Calculated properties

According to DFT-PBEsol, BaSrZrSnO6 (Pmmm) has a mean Sr–neighbor distance (12 nearest neighbors) of 2.905 angstrom.